First-principles data

formula & symmetry & theory & formation energy [eV/atom] \\
\hline
CdGeN$_{2}$ & Pna2$_{1}$, orthorhombic & r²SCAN+rVV10 & -0.2 \\
Sc4Si & Cmcm & r²SCAN & -0.3 \\
Rb$_{3}$LiMn$_{2}$ScF$_{11}$ & P4/nmm, tetragonal & r²SCAN+U & -3.3 \\
Mn$_{2}$HfWO$_{6}$ & P1, triclinic & r²SCAN+U & -2.5 \\